## alpha-alumina, nearest-neighbor V_O–V_O pair, charge -1, spin 1/2, about Ci symmetry, nucleus: Al with 5 O at 1.88 to 1.98 Å, 2.86 Å from the atom with the most spin, mean of 2 alike
HSE06 results
remark: the isotropic part lacks core polarization
²⁷Al isotropic hyperfine coupling constant: 43.9 MHz
b(²⁷Al) = (A∥ − A_iso)/2: 2.30 MHz

## wurtzite aluminum nitride (space group P63mc), O_N defect, charge 0, spin 1/2, about Cs symmetry, nucleus: Al with 3 N at 1.86 to 1.87 Å and 1 O at 1.87 Å, 3.2 Å from the atom with the most spin
DD-PBE0 on HSE06 geometries results
remark: this charge is never the stable one; the isotropic part lacks core polarization
²⁷Al isotropic hyperfine coupling constant: 17.9 MHz
b(²⁷Al) = (A∥ − A_iso)/2: 1.56 MHz